DFT results

| Compound | Case | Theory | Remark | Result |
|---|---|---|---|---|
| α-cristobalite SiO2(101) with 4.9 single silanols per nm² | band of the C-O stretch of O bonded to C and Hf (mixed with the Si-O stretch of O bonded to Hf and Si; the lower in wavenumber of 2 such; one mode per cell) at the reacting site after the step O-HfCl3* + iPrOH → O-HfCl2(OiPr)* + HCl (earlier: HfCl4 binds at O-H and loses Cl as HCl), 1.6 nm² cell | DFT (PBEsol) | not checked against measurements; another conformer than in r2SCAN+rVV10; the product may have lower forms; rough, from few k-points | infrared band strength per cell, summed over the two in-plane axes 43 km/mol |
| Br/Si(111), coverage 5.2 Br nm⁻², adsorbed on the clean 2×2 adatom/rest-atom reconstruction | reaction 1/2 Br2(g) → Br(surface), surface area of 1.53 nm² per cell | HSE06//r2SCAN+rVV10 | r2SCAN+rVV10 missed its lab check on metals; a rebuilt layer, which a real surface needn't reach | cumulative average reaction energy up to this coverage, starting from zero -2.22 eV; coverage-averaged reaction energy, 3.9 nm⁻² → this coverage -1.94 eV |
| sinoite (Si2N2O) | C_{N} defect, N↑ − N↓ equivalent to 1 μB at q = 0 and 0 μB at q = -1 | DFT (r2SCAN) | such barriers missed their lab check, and real ones can be far lower | classical electron trapping barrier from configuration-coordinate potential energy curves, defect charge 0 before capture 1.89 eV; Marcus barrier for electron capture in charge state 0 1.85 eV; Marcus hole-capture barrier, q = -1 0.34 eV |
| Zn on Si's site near the interface of pseudomorphic Si0.75Ge0.25 on Si(001) | 2.0 Å into the Si from interface 1, at a site bonded to 4 Si | hybrid DFT (HSE06) | one site in one model; a charge may be bound only by the small cell | total spin moment in charge state +1 1 μ_B; distance from the Zn atom to its nearest bonded neighbor, Si, in the +1 charge state 2.343 angstrom; IAO partial charge on Zn (charge state +1) 1.19 e; largest local magnetic moment by Hirshfeld analysis, on Si, charge state +1 0.23 μ_B |